{"compound": "unmodified ruthenium (0001)", "system": "ordered monolayer of the carboxylic acid C13H10O2 (R-COOH → RCOO* + ½ H2, R = biphenyl-4-yl), 3.97 molecules per nm², 2 per cell", "method": "optB88-vdW on rev-vdW-DF2 geometries", "remark": "this kind of calculation missed its lab check; such changes were mostly too negative; noisy by about 0.05 eV", "WF shift vs. uncoated substrate [eV]": -1.79}
{"compound": "Mo(110), with half a layer of O in threefold hollows (2×1)", "system": "I atom (bonded to Si, and to Mo of the surface) of intact adsorbed SiH2I2, coverage 0.89 per nm²", "method": "RPBE ΔSCF on r²SCAN+rVV10 geometries", "remark": "not checked against measurements; at best metastable, as a reacted form is lower", "I 3d5/2 BE shift (after adding the work function of the surface without adsorbates, reference: I attached to Si in SiH2I2 vapor) [eV]": -1.15}
{"compound": "the aqueous cleavage of the Si-O bond of Si(OH)3-OSi(OH)3 (a cluster model of SiO2) by water (helped by H2SO4)", "system": "3 further explicit waters, etchant at 1 mol/L, its parts already together, associative path", "method": "ωB97M-V/C-PCM//B3LYP-D4", "remark": "this method missed its lab check", "relative Gibbs energy of the pre-reactive complex (25 °C, separated reactants as zero) [kJ/mol]": 3.8, "Gibbs free energy at 25 °C of adduct intermediate Int1 referenced to the infinitely separated reactants [kJ/mol]": 51.2, "Gibbs free energy of the second transition state (H transfer) relative to the separated reactants at 25 °C [kJ/mol]": 61.2, "relative Gibbs energy of the adduct INT2 (25 °C, separated reactants as zero) [kJ/mol]": 62.0, "ΔG‡ for Si-O cleavage with H transfer via TS3 measured from the separated reactants at 25 °C [kJ/mol]": 64.9, "ΔGPC relative to isolated reactants (T = 25 °C) [kJ/mol]": 35.3}
{"compound": "Ti5Si3", "space_group": "P6_3/mcm, No. 193", "system": "Si-on-Ti antisite (Si_Ti), the 4d Ti site", "method": "RPBE + dilute-defect thermodynamics", "remark": "not checked against measurements", "effective energy of formation of the defect at low temperature, stoichiometric crystal [eV]": 3.24}
{"compound": "amorphous Ta2O5 with 4.7 OH per nm²", "system": "reaction SiMe2(NMe2)2 → SiMe2(NMe2)* + NMe2* (SiMe2(NMe2)2 = bis(dimethylamino)dimethylsilane), 1.27 nm² cell, gas at 10 Pa", "method": "transition-state theory on HSE06-D3(BJ)//r²SCAN+rVV10", "remark": "r2SCAN+rVV10 missed its lab check on sticking probabilities; one patch of a glass that a learned potential made; the product can fall back, so it assumes a further step that takes 1 s; the slab has a lower form; with estimated vibrations", "log10 of the net turnover frequency in s⁻¹ at 150 °C, neglecting competing reactions": 0.5, "log10 of the net turnover frequency in s⁻¹ at 250 °C, neglecting competing reactions": -0.6, "log10 of the net turnover frequency in s⁻¹ at 350 °C, neglecting competing reactions": -2.8, "log10 of the net turnover frequency in s⁻¹ at 450 °C, neglecting competing reactions": -4.5}
{"compound": "β-Si3N4", "system": "C at the Si position (C_Si)", "method": "DD-RSH-CAM", "distance between C and its nearest neighbor N in the +2 charge state [Å]": 1.34, "carbon displacement from the lattice site in the +2 charge state [Å]": 0.47, "distance between C and its nearest neighbor N in the +1 charge state [Å]": 1.50, "carbon displacement from the lattice site in the +1 charge state [Å]": 0.12, "distance between C and its nearest neighbor N in the -1 charge state [Å]": 1.44, "carbon displacement from the lattice site in the -1 charge state [Å]": 0.50}
{"compound": "InGaZnO4 quenched into the amorphous state at 3 K ps⁻¹", "system": "O atom (bonded to 2 In and 1 Zn; 3.69 Å from the defect) at interstitial H (charge +1; as a hydroxyl; nearest metals Ga at 2.3 Å, Ga at 2.4 Å, In at 2.6 Å, Ga at 3.0 Å and Ga at 3.0 Å)", "method": "HSE06 on r²SCAN geometries", "remark": "such values missed their lab check; a learned potential made the glass", "C_Q(¹⁷O) [MHz]": 6.21}
{"compound": "amorphous HfO2 with 6.7×10¹⁴ OH/cm²", "system": "reaction O-H* + Hf(NMe2)4 → O-Hf(NMe2)3* + HNMe2 (Hf(NMe2)4 = tetrakis(dimethylamido)hafnium) at a full inhibitor layer of ethanol (bound by EtOH + OH* → C2H5O* + H2O; 5.9 per nm²), less one molecule per cell,, 1.19 nm² cell", "method": "ωB97M-V//r²SCAN+rVV10", "remark": "not checked against measurements; one patch of a glass that a learned potential made", "adsorbed-product state energy with respect to the isolated reactants [eV]": -0.61}
{"compound": "amorphous TiO2 with 4.1 OH per nm²", "system": "reaction MoO2Br2 → MoO2Br* + Br*, 1.46 nm² cell", "method": "rev-vdW-DF2//r²SCAN+rVV10", "remark": "not checked against measurements; one patch of a glass that a learned potential made", "adsorbed-product state energy with respect to the isolated reactants [eV]": -0.81}
{"compound": "gas-phase dissociation Re(OMe) → Re + OCH3", "method": "r²SCAN-D4//ωB97X-D3(BJ)", "remark": "not checked against measurements", "dissociation energy at 0 K [eV]": 2.98}
{"compound": "TaBr3* on Al-terminated Al3Ta(110)", "method": "RPBE//rev-vdW-DF2", "remark": "the same calculation in rev-vdW-DF2 missed its lab check on binding energies", "Gibbs free energy change on adsorption (harmonic) at 200 °C and 10 Pa [eV]": -1.44, "Gibbs free energy change on adsorption (harmonic) at 300 °C and 10 Pa [eV]": -1.15, "Gibbs free energy change on adsorption (harmonic) at 400 °C and 10 Pa [eV]": -0.86}
{"compound": "bare W(110) slab", "system": "reaction MoO2Cl2 → MoOCl2* + O* at a full inhibitor layer of butylphosphonic acid (bound by BuPO3H2 → PC4H10O3* + ½ H2; 5.4 per nm²), 1.48 nm² cell, gas at 10 Pa", "method": "transition-state theory on rev-vdW-DF2//r²SCAN+rVV10", "remark": "not checked against measurements; a higher saddle may lie on the way; from a constrained structure, not a true saddle; its electronic state is in doubt; other bonds change too; the adsorbed precursor is ionized, so this holds only at about one per cell; the inhibitors move aside, over an unknown barrier; the product can fall back, so it assumes a further step that takes 1 s; the top may be a constrained point on the way into the layer; with estimated vibrations", "log10 of the net turnover frequency in s⁻¹ at 250 °C, neglecting competing reactions": -13.6, "log10 of the net turnover frequency in s⁻¹ at 400 °C, neglecting competing reactions": -10.8, "log10 of the net turnover frequency in s⁻¹ at 550 °C, neglecting competing reactions": -10.6}
{"compound": "HfN", "space_group": "Fm-3m, No. 225", "system": "Ru in solid solution, rich limits set by the pure elements or spontaneous vacancies, ignoring other compounds", "method": "PBEsol on r²SCAN geometries", "remark": "the same calculation in r2SCAN missed its lab check; this route is in doubt", "equilibrium activation energy Q for diffusion via Hf vacancies in the Hf-rich limit, measured from its lowest-energy site [eV]": 4.76, "equilibrium activation energy Q for diffusion via Hf vacancies in the N-rich limit, measured from its lowest-energy site [eV]": 2.75}
{"compound": "missing O atom near the interface of amorphous Al2O3 with amorphous In3GaZn2O8", "system": "5.2 Å into the amorphous Al2O3 from interface 1", "method": "HSE06", "remark": "one site in one model; one charge is only metastable; this method missed its lab check", "thermodynamic transition level ε(+1/0) relative to the valence band maximum of amorphous In3GaZn2O8 [eV]": 3.16}
{"compound": "electron-attachment-induced cleavage of vapor-phase OsOCl4 into neutral OsCl4 and the atomic oxygen anion", "method": "B2GP-PLYP-D3(BJ)//ωB97X-D3(BJ)", "remark": "not checked against measurements; a ground state's spin is unsure", "thermodynamic threshold energy at 0 K [eV]": 3.78}
{"compound": "bare α-Al2O3(0001)", "system": "surface Al atom (bonded to 5 O; 1.5 Å below the adsorbate-free surface's top heavy atom) beside intact adsorbed SiHCl3, coverage 0.73 per nm²", "method": "PBEsol ΔSCF on r²SCAN+rVV10 geometries", "remark": "its lab check passed, but had no case like this; at best metastable, as a reacted form is lower; a bond of the surface opens", "aluminum 2p3/2 core-electron binding energy shift (ΔCEBE) from the same level in the substrate [eV]": 0.23}
{"compound": "dissociative ionization of gaseous GaH3 into GaH2 + H⁺ + 2 e⁻ by electron impact", "method": "r²SCAN-D4//ωB97X-D3(BJ)", "remark": "not checked against measurements", "thermodynamic threshold energy at 0 K [eV]": 16.92}
{"compound": "HfO2 in the monoclinic P21/c structure, Sn content 6.25% of cation sites, uncompensated oxygen-vacancy content 1.56% of oxygen sites", "system": "stress-free, one quasi-random Hf30Sn2O63 cell", "method": "r²SCAN+rVV10", "Sn effective coordination number": 5.4, "mean bond distance of Sn to its bonded neighbours [Å]": 2.165, "Hf effective coordination number": 6.7, "mean bond distance of Hf to its bonded neighbours [Å]": 2.123, "O effective coordination number": 3.4, "mean bond distance of O to its bonded neighbours [Å]": 2.125}
{"compound": "SiO2 on Si3N4", "system": "N atom (bonded to 3 Si at 1.70 to 1.79 Å; 3.4 Å from the defect's centre; 3.7 Å into the amorphous Si3N4 from the interface) at a Si dangling bond (backed by two N and one O) (charge 0; spin moment 1 μB; 0.7 Å into the amorphous Si3N4 from the interface) in a stack", "method": "HSE06", "remark": "one small model of the interface", "IAO atomic charge of nitrogen in the electronic ground state [e]": -1.09}
{"compound": "Al3Sc", "space_group": "Pm-3m, No. 221", "system": "freestanding 1.89-nm-thick (111)-oriented thin film, 8 atomic layers, with 3.5 N atoms/nm² adsorbed in an ordered layer on the top face, 300 K, current along [1-21]", "method": "PBEsol on rescaled r²SCAN geometries", "remark": "not checked against measurements", "G_ball/W [G₀/nm]": 8.27, "ballistic conductance per unit cross-sectional area [×10¹⁵ S/m²]": 0.341, "ballistic conductance per unit area normalised by its bulk value": 0.601, "conductivity ratio σ/σ_bulk assuming equal, constant relaxation times": 0.313, "G_bal/G_bal,clean along the same crystal direction": 0.918}
{"compound": "the aqueous conversion of [Co(OH)3(H2O)3] (octahedral, singlet) to [Co(OH)3(H2O)] (tetrahedral, quintet)", "system": "balanced by liquid water", "method": "ωB97M-V/SMD//B3LYP-D4 with no outer waters", "remark": "not checked against measurements", "standard Gibbs free energy change at 25 °C [kJ/mol]": -4.6}
{"compound": "Ir", "space_group": "Fm-3m, No. 225", "system": "Mg_Ir at the (111) intrinsic stacking fault", "method": "r²SCAN", "remark": "this method missed its lab check", "change in fault energy per 1% of sites, estimated for a dilute random solid solution [mJ/m²]": -25.0}
{"compound": "Si-alloyed polar Pca2₁ HfO2 with Si on 6.25% of cation sites", "system": "stress-free, one quasi-random Hf30Si2O64 cell", "method": "HSE06", "remark": "not checked against measurements", "calculated VBM–CBM gap (counting any defect levels) [eV]": 6.12}
{"compound": "180° domain wall on (010) in ferroelectric orthorhombic Pca2_1 HfO2 with Mg substituted for Hf at the wall", "system": "with the tetragonal pattern reversed and the polar layers in register, which is locally Pbca, charge -2, defect at (0, 0, 0) of the non-polar parent's cell, one defect per 53 Å² of wall, wall moving with oxygen crossing the cation plane", "method": "PBEsol on r²SCAN+rVV10 geometries", "remark": "not checked against measurements; uncorrected for its images' field, which can attract the wall", "activation energy for the domain wall to step through the defect (easier direction) [eV]": 0.929, "migration barrier for the domain-wall step through the defect, harder direction [eV]": 0.983, "Ea for domain-wall motion past the defect (overall, easy direction) [eV]": 0.950, "Ea for domain-wall motion past the defect (overall, hard direction) [eV]": 0.983}